DFT results

Crystal; Space group; System; Method; Result
MgNbO₃; R32; -; DFT (r2SCAN); formation energy -2.8 eV/atom
calcium iodide (CaI₂); P4₂/m; -; DFT (r2SCAN); net magnetic moment 0.0 μB/atom
Tl2HgTe2; Pbam; -; hybrid DFT (HSE06); calculated least direct gap 0.82 eV
cesium tellurite (Cs₂TeO₃); P3̄; -; diffusion Monte Carlo on cohesion (with LDA's fixed nodes, against r2SCAN); correction by diffusion Monte Carlo to the cohesive energy -0.21 eV per atom
Cs2ZnSn; Cmcm; start: r²SCAN; GW (G0W0@r2SCAN); calculated band gap 1.3 eV
CoSbOF₃; C2/m; -; r2SCAN+U; volume 15 Å³/atom
AgCr₂Te₄; Fd3̄m; -; DFT-PBE; formation energy -0.2 eV/atom
MnMoN2; Pca21; -; DFT (r2SCAN); net magnetic moment 0.0 μB/atom
Hf2Rh3Si2; Pbam; -; DFT-PBE; "shear modulus 92.1 GPa; Young's modulus 239 GPa"
CrHfS₃; Pna2₁; -; DFT (r2SCAN); "largest atomic moment 3.35 μB; magnetisation 0.00 T; lead of parallel spins over the best other order -14 meV per magnetic atom"
YRhB4; Cmmm; -; DFT (r2SCAN); "density 6.38 g/cm³; cohesive energy 6.39 eV/atom; states at Fermi level 0.21 per eV per atom"
MnRh₂Al₄; R3̄m; -; DFT (r2SCAN); formation energy -0.8 eV/atom
RbSr(CO3)F; P-6m2; -; hybrid DFT (HSE06); calculated band gap 5.9 eV
Lu₃Ir₃Ga₈; Immm; -; DFT (r2SCAN); net magnetic moment 0.0 μB/atom
Sr₂CoO₂Cl₂; I4/mmm; -; r2SCAN linear response; "magnon bandwidth by linear response 72 meV; Curie-Weiss temperature by linear response -315 K; magnon speed by linear response 30.6 km/s"
Cs₂Au₃As₂; P3̄m1; -; hybrid DFT (HSE06); calculated band gap 1.2 eV